First-principles data

r2SCAN meta-GGA run on ZrTiB2 (P21/c) finished: ⟨d⟩ from the Zr site to its 7 NNs = 2.520 angstrom
DFT (PBEsol) run on BaPbScNbO₆ (R3, rhombohedral) finished: ΔH_f = -2.83 eV atom⁻¹
r2SCAN meta-GGA run on hcp Al (P63/mmc), -0.8% uniaxial strain along [0001] finished: cell length c = 4.594 angstrom, calculated density = 2.826 g/cm^3; vs experiment: unstrained Al (Fm-3m): density 2.7 g/cm³ (cast)
HSE06 hybrid DFT run on MgPbHg₆Se₈ (Pm, monoclinic), on the lattice of CdPbHg6Se8 finished: calculated E_g = 0.65 eV
PET-OMat-S (machine-learned potential) run on MgCd₃Ti₄Bi₄ (Amm2, orthorhombic) (remark: without LO-TO splitting) finished: highest optical phonon frequency at Γ = 233 cm^-1
HISS run on Mn₆NiBi₂ (P6̄2m, hexagonal) finished: calculated E_g = 0.00 eV
DFT (PBEsol) run on Pt2CuAl4 (C2/m), on the lattice of Ni2CuAl4 finished: calculated E_g = 0.00 eV
optB88-vdW run on CsCl-type IrAl finished: mean atomic volume = 13.9 Å^3/atom
DFT (PBEsol) run on TiCo4Ge3 (I4/mmm), at 9 GPa finished: net magnetization = 0.29 Bohr magnetons per atom
MACE-MPA-0 (machine-learned potential) run on Mn₂Fe₃GaS₈ (R3̄m, rhombohedral) finished: mean atomic volume = 16.9 Å^3/atom
AM05 run on SiSn (P-3m1) finished: lowest Γ-point phonon frequency excluding acoustic modes (imaginary reported as negative) = 42.95 cm^-1
r2SCAN+D3(BJ) run on C₁₀H₁₈Br₂N₄S₂Sn (P1̄, triclinic), +2.4% uniaxial strain along [010], other dimensions held (remark: doubtful: the cells may differ in a second way, such as a distortion that only some of them made, so their differences needn't come from the stated change) finished: min. Br–1NN distance = 2.334 angstrom, maximum distance from Br to its first-shell neighbors = 2.334 angstrom